Calculations on Ca2VCrF10 [P-1] (at 6 GPa) with PBEsol+DMFT yield a maximum long-time d-shell magnetic moment in the paramagnetic phase of 2.928 μ_B and a maximum instantaneous local moment of a d shell of 3.006 μ_B. Calculations on BaHSeI [P63mc, hexagonal] with r²SCAN yield a directionally averaged hole effective mass (harmonic mean) of 1.897 m_e, a G_VRH of 5.53 GPa, an isotropic Young's modulus in the Voigt–Reuss–Hill (VRH) scheme of 14.95 GPa, an elastic modulus C11 of 24.85 GPa and an elastic modulus C12 of 18.60 GPa. Calculations on La3TiAl2O9 [P-3m1, trigonal] with GGA-PBEsol yield a formation energy per atom of -3.4 eV/atom. Calculations on Hf3In2 [R-3m] (at 0.5 GPa) with r²SCAN yield a volume per atom of 21 A^3/atom. Calculations on Cd2IrO4 [P2/m, monoclinic] (on the lattice of Mn2IrO4) with SevenNet-0 (machine-learned potential) yield a B_0 of 152 GPa. With HSE, we obtain for NaLiPb2Cl6 [R3] a computed energy gap of 4.8 eV. Calculations on CO2 [Pbcn, orthorhombic] with r2SCAN+rVV10 yield a computed lowest direct band-gap energy E_dir of 7.149 eV. Calculations on In3BN2P2 [P3m1, trigonal] (-2.4% biaxial strain in the (0001) plane) with r²SCAN yield a computed energy gap of 0.0 eV.